{"compound": "GeCl3F3Si", "space_group": "C2/m", "method": "rVV10", "volume [Å3/atom]": 23}